Calculated properties

Ir1 Mn1 O4 (No. 109) by r²SCAN -> free path beyond which half of the heat is carried at 300 K by the Boltzmann equation in r2SCAN 161.8 nm, share of the heat-carrying phonons' scattering that is by four-phonon collisions at 300 K by the Boltzmann equation in r2SCAN 1.9 %
In6Se7 (P21/m) by r2SCAN+rVV10 -> free path beyond which half of the heat is carried at 300 K by the Boltzmann equation in r2SCAN 4.2 nm, share of the heat-carrying phonons' scattering that is by four-phonon collisions at 300 K by the Boltzmann equation in r2SCAN 15.3 %
Mg2 O3 V1 (No. 164) by r²SCAN -> free path beyond which half of the heat is carried at 300 K by the Boltzmann equation in r2SCAN 26.6 nm, share of the heat-carrying phonons' scattering that is by four-phonon collisions at 300 K by the Boltzmann equation in r2SCAN 7.0 %
Ag1 Cu1 Sn1 Te4 Zn1 (No. 82) by r²SCAN -> free path beyond which half of the heat is carried at 300 K by the Boltzmann equation in r2SCAN 118.8 nm, share of the heat-carrying phonons' scattering that is by four-phonon collisions in r2SCAN at 300 K 19 %
M-type GdTaO4 (No. 15) by r²SCAN -> free path beyond which half of the heat is carried at 300 K by the Boltzmann equation in r2SCAN 25.3 nm, share of the heat-carrying phonons' scattering that is by four-phonon collisions at 300 K by the Boltzmann equation in r2SCAN 5.4 %
LiGd4CuO8 (Cmmm) by r²SCAN -> free path beyond which half of the heat is carried at 300 K by the Boltzmann equation in r2SCAN 5.3 nm, share of the heat-carrying phonons' scattering that is by four-phonon collisions at 300 K by the Boltzmann equation in r2SCAN 12.7 %
As1 Gd1 Te1 (No. 62) by r²SCAN -> free path beyond which half of the heat is carried at 300 K by the Boltzmann equation in r2SCAN 27.2 nm, share of the heat-carrying phonons' scattering that is by four-phonon collisions at 300 K by the Boltzmann equation in r2SCAN 5.4 %, rise in the lattice thermal conductivity in r2SCAN at 300 K with one isotope of each element 2.22 %
Rh3 Si5 (No. 14) by r²SCAN -> free path beyond which half of the heat is carried at 300 K by the Boltzmann equation in r2SCAN 100.5 nm, share of the heat-carrying phonons' scattering that is by four-phonon collisions at 300 K by the Boltzmann equation in r2SCAN 2.1 %
orthorhombic Ru2Sn3 by r²SCAN -> free path beyond which half of the heat is carried at 300 K by the Boltzmann equation in r2SCAN 13.7 nm, share of the heat-carrying phonons' scattering that is by four-phonon collisions at 300 K by the Boltzmann equation in r2SCAN 9.6 %
Mg1 Sb2 Te4 (No. 166) by r2SCAN+rVV10 -> free path beyond which half of the heat is carried at 300 K by the Boltzmann equation in r2SCAN 14.3 nm, share of the heat-carrying phonons' scattering that is by four-phonon collisions at 300 K by the Boltzmann equation in r2SCAN 9.5 %
Hf1 Mo1 Sb4 (No. 8) by r²SCAN -> free path beyond which half of the heat is carried at 300 K by the Boltzmann equation in r2SCAN 45.0 nm, share of the heat-carrying phonons' scattering that is by four-phonon collisions at 300 K by the Boltzmann equation in r2SCAN 2.9 %
Ca1 O8 Se3 (No. 15) by r2SCAN+rVV10 -> free path beyond which half of the heat is carried at 300 K by the Boltzmann equation in r2SCAN 20.1 nm, share of the heat-carrying phonons' scattering that is by four-phonon collisions at 300 K by the Boltzmann equation in r2SCAN 5.0 %
Bi4 S3 Te3 (No. 160) by r2SCAN+rVV10 -> free path beyond which half of the heat is carried at 300 K by the Boltzmann equation in r2SCAN 41.6 nm, mean lattice thermal conductivity with one isotope of each element at 300 K by the Boltzmann equation in r2SCAN 1.61 W/(m K), share of the heat-carrying phonons' scattering that is by four-phonon collisions at 300 K by the Boltzmann equation in r2SCAN 9.8 %
Br1 Ga1 Sc1 (No. 164) by r2SCAN+rVV10 -> free path beyond which half of the heat is carried at 300 K by the Boltzmann equation in r2SCAN 36.2 nm, share of the heat-carrying phonons' scattering that is by four-phonon collisions at 300 K by the Boltzmann equation in r2SCAN 6.0 %
O12 Sr1 W4 (No. 229) by r2SCAN+rVV10 -> free path beyond which half of the heat is carried at 300 K by the Boltzmann equation in r2SCAN 30.5 nm, share of the heat-carrying phonons' scattering that is by four-phonon collisions at 300 K by the Boltzmann equation in r2SCAN 7.8 %
Cd4MnTe5 (I-4) by r²SCAN -> free path beyond which half of the heat is carried at 300 K by the Boltzmann equation in r2SCAN 239.2 nm, share of the heat-carrying phonons' scattering that is by four-phonon collisions at 300 K by the Boltzmann equation in r2SCAN 25.2 %
Br4 Cl1 Ta1 (No. 2) by r2SCAN+rVV10 -> free path beyond which half of the heat is carried at 300 K by the Boltzmann equation in r2SCAN 7.5 nm, share of the heat-carrying phonons' scattering that is by four-phonon collisions at 300 K by the Boltzmann equation in r2SCAN 18.6 %
Nb1 S8 Ta1 W2 (No. 25) by r2SCAN+rVV10 -> free path beyond which half of the heat is carried at 300 K by the Boltzmann equation in r2SCAN 168.3 nm, share of the heat-carrying phonons' scattering that is by four-phonon collisions at 300 K by the Boltzmann equation in r2SCAN 4.3 %
HfS2 (P-3m1) by r2SCAN+rVV10 -> free path beyond which half of the heat is carried at 300 K by the Boltzmann equation in r2SCAN 91.3 nm, share of the heat-carrying phonons' scattering that is by four-phonon collisions at 300 K by the Boltzmann equation in r2SCAN 6.0 %
Ba2 Ga1 N1 Pb1 (No. 11) by r2SCAN+rVV10 -> free path beyond which half of the heat is carried at 300 K by the Boltzmann equation in r2SCAN 26.2 nm, share of the heat-carrying phonons' scattering that is by four-phonon collisions at 300 K by the Boltzmann equation in r2SCAN 8.9 %
Mo1 N2 Zr1 (No. 62) by r2SCAN+rVV10 -> free path beyond which half of the heat is carried at 300 K by the Boltzmann equation in r2SCAN 36.0 nm, share of the heat-carrying phonons' scattering that is by four-phonon collisions at 300 K by the Boltzmann equation in r2SCAN 3.0 %
CuHg2GaSe4 (I-42m) by r2SCAN+rVV10 -> free path beyond which half of the heat is carried at 300 K by the Boltzmann equation in r2SCAN 6.1 nm, share of the heat-carrying phonons' scattering that is by four-phonon collisions at 300 K by the Boltzmann equation in r2SCAN 34.0 %
O7 W2 Y2 (No. 160) by r²SCAN -> free path beyond which half of the heat is carried at 300 K by the Boltzmann equation in r2SCAN 9.8 nm, share of the heat-carrying phonons' scattering that is by four-phonon collisions at 300 K by the Boltzmann equation in r2SCAN 5.6 %
ternesite (Ca5Si2O8(SO4)) by r²SCAN -> free path beyond which half of the heat is carried at 300 K by the Boltzmann equation in r2SCAN 2.6 nm, share of the heat-carrying phonons' scattering that is by four-phonon collisions at 300 K by the Boltzmann equation in r2SCAN 29.0 %
defect chalcopyrite MnGa2S4 by r²SCAN -> free path beyond which half of the heat is carried at 300 K by the Boltzmann equation in r2SCAN 122.9 nm, share of the heat-carrying phonons' scattering that is by four-phonon collisions at 300 K by the Boltzmann equation in r2SCAN 9.1 %
LaSnO (P4/nmm) by r²SCAN -> free path beyond which half of the heat is carried at 300 K by the Boltzmann equation in r2SCAN 5.3 nm, share of the heat-carrying phonons' scattering that is by four-phonon collisions at 300 K by the Boltzmann equation in r2SCAN 11.4 %
Au1 Nd3 O1 (No. 63) by r²SCAN -> free path beyond which half of the heat is carried at 300 K by the Boltzmann equation in r2SCAN 10.2 nm, share of the heat-carrying phonons' scattering that is by four-phonon collisions at 300 K by the Boltzmann equation in r2SCAN 10.6 %, rise in the lattice thermal conductivity in r2SCAN at 300 K with one isotope of each element 0.76 %
Tm6MnSn2S14 (P3) by r²SCAN -> free path beyond which half of the heat is carried at 300 K by the Boltzmann equation in r2SCAN 18.7 nm, share of the heat-carrying phonons' scattering that is by four-phonon collisions at 300 K by the Boltzmann equation in r2SCAN 11.9 %
Hg1 Mg2 Se3 (No. 9) by r2SCAN+rVV10 -> free path beyond which half of the heat is carried at 300 K by the Boltzmann equation in r2SCAN 37.5 nm, mean lattice thermal conductivity with one isotope of each element at 300 K by the Boltzmann equation in r2SCAN 1.28 W/(m K), share of the heat-carrying phonons' scattering that is by four-phonon collisions at 300 K by the Boltzmann equation in r2SCAN 27.0 %
Mn1 Te2 Zn1 (No. 115) by r2SCAN+rVV10 -> free path beyond which half of the heat is carried at 300 K by the Boltzmann equation in r2SCAN 198.8 nm, share of the heat-carrying phonons' scattering that is by four-phonon collisions at 300 K by the Boltzmann equation in r2SCAN 28.0 %
Al1 Mn1 S7 Sm3 (No. 173) by r²SCAN -> free path beyond which half of the heat is carried at 300 K by the Boltzmann equation in r2SCAN 50.8 nm, share of the heat-carrying phonons' scattering that is by four-phonon collisions at 300 K by the Boltzmann equation in r2SCAN 4.0 %
Cd2 Eu1 I6 (No. 166) by r2SCAN+rVV10 -> free path beyond which half of the heat is carried at 300 K by the Boltzmann equation in r2SCAN 11.7 nm, share of the heat-carrying phonons' scattering that is by four-phonon collisions at 300 K by the Boltzmann equation in r2SCAN 12.9 %